First-principles data

Compound & Symmetry & Case & Method & Average volume per atom [Å3/atom] \\
\hline
zinc nitride Zn2N & P4_2/mnm & - & DFT-LDA & 11.9 \\
Hf6NO & R-3 & - & SevenNet-0 (machine-learned potential) & 17.5 \\
hafnium sulfide Hf2S & P6_3/mmc & under uniaxial strain of -0.8% in the [1-100] direction & r2SCAN meta-GGA & 19.3 \\
ordered AgSn1.5Si0.5As3 & P1 & - & r2SCAN meta-GGA & 26.3 \\
titanium niobium silicide TiNb2Si2 & P4/mbm & -1.5% isotropic strain within the (001) plane & r2SCAN meta-GGA & 15.2 \\
PdO2F2 & P-1 & +0.8% biaxial strain in the (100) plane & r2SCAN+D3(BJ) & 12.5 \\
MoAg4 & I4/m & - & GGA-PBEsol & 16.5 \\
In6NSb2PAs2 & Cm & +1.2% isotropic strain within the (001) plane & HSE06 hybrid DFT & 27.7 \\
strontium gold arsenide SrAuAs & P-6m2 & +2.4% isotropic strain within the (0001) plane & DFT-LDA & 24.0 \\
Sc2SbSe & Pmmn & - & r2SCAN meta-GGA & 23.4 \\
ordered Cd0.625Mg0.375S0.875Te0.125 & Cm & - & PET-OMat-S (machine-learned potential) & 26.1 \\
Pb4GeSTe4 & I4mm & - & r2SCAN meta-GGA & 32.9 \\